cubic MnFe₇ (Fm-3m) | SevenNet-l3i5 (machine-learned potential) | volume: 10.8 Å3/atom